Ga1 Pt2 Sc6 (Immm, No. 71) by DFT (r2SCAN) -> imaginary part of the interband dielectric function at 3 eV 11, imaginary part of the interband dielectric function at 5 eV 8.8